formula & symmetry & method & result \\
\hline
K$_2$HfBr$_6$ & No. 225 & r2SCAN+rVV10 & CBM effective mass 1.60 m₀ \\
MnGa$_2$Cl$_8$ & No. 12 & HSE06 & theoretical direct band gap 4.95 eV \\